Computed values

Mo3SnS5Se3 in P3m1
functional: PET-OMAD-S+D3(BJ) (machine-learned potential)
bulk modulus K: 68 GPa